[rMS-RPBEl] orthorhombic Al2InBP4 (#38), Zn incorporated on the B sublattice, 1/4 substitution (remark: doubtful: it includes the strain energy of another functional's geometry): ΔE_sub = -1.21 eV
[DFT-r2SCAN] CrV2S4 (#2), Zr replacing vanadium (Zr_V), substituted fraction x = 1/8 (remark: doubtful: it includes the strain energy of another functional's geometry): ΔE_sub = -0.94 eV